First-principles data

Task: estimate the PBEsol result for Hf4InGa (space group C2/m).
Answer: mean Hf-site bond distance (CN = 12) 3.077 Å